{"compound": "Heusler MgNi2In", "space_group": "Fm-3m", "method": "ab initio molecular dynamics (r2SCAN, at a learned potential's melting point)", "volume of the crystal at the calculated melting point, by ab initio dynamics [Å³ per atom]": 15.11}
{"compound": "Rh2InSi", "space_group": "Pmmn", "method": "ab initio molecular dynamics (r2SCAN, at a learned potential's melting point)", "volume of the crystal at the calculated melting point, by ab initio dynamics [Å³ per atom]": 17.05}
{"compound": "Ga₃AuCa₄", "space_group": "Pmm2", "method": "ab initio molecular dynamics (r2SCAN, at a learned potential's melting point)", "volume of the crystal at the calculated melting point, by ab initio dynamics [Å³ per atom]": 27.03}
{"compound": "BeLa₃Si₃", "space_group": "Imm2", "method": "ab initio molecular dynamics (r2SCAN, at a learned potential's melting point)", "volume of the crystal at the calculated melting point, by ab initio dynamics [Å³ per atom]": 24.97}